KSmMgCl6 (P-31c) by r2SCAN+rVV10 → in-plane (ab) hole effective mass 16 m_0, hole effective mass along c 3.9 m_0
NbNiIr (P6_3/mmc) by DFT-r2SCAN → ⟨q_Bader⟩(Nb) 1.48 e, ⟨q_Bader⟩(Ni) -0.40 e, ⟨q_Bader⟩(Ir) -1.08 e
Ba2Sb3 (Immm) by r2SCAN+rVV10 → Ba-5d N(EF) per eV per Ba atom 0.21, Sb-5s N(EF) per eV per Sb atom 0.048, Sb-5p N(EF) per eV per Sb atom 0.47
Tl5PaS6 (C2/m) by r2SCAN+rVV10 → bare intraband plasma frequency ħω_p 1.85 eV, unscreened plasma energy (minimum over polarisation directions) 1.32 eV, ħω of the lowest plasmon 0.74 eV, width of the transparent window on the high-energy side of the plasmon 0.00 eV, solar absorptance at zero transmittance 69 %, daylight transmission at 10 nm thickness 56 %
La2CoAgZn (P4/mmm) by DFT-r2SCAN → C11 101 GPa, C12 34.0 GPa, C13 25.6 GPa, C33 141 GPa, C44 11.9 GPa, C66 25.8 GPa
Ag2Mg2SeO6 (C2/m) by DFT-r2SCAN → splitting of the top two valence bands 1.03 eV
GeBrF (P2_1/m) by r2SCAN + SOC → r²SCAN energy gap with spin-orbit interaction 2.75 eV
Sr2AlSbSe5 (Cmc21) by r2SCAN+rVV10 shifted to the HSE06 gap → refractive index along the a axis at 589 nm 3.34, RI at 589 nm (along b) 3.07, RI at 589 nm (along c) 3.25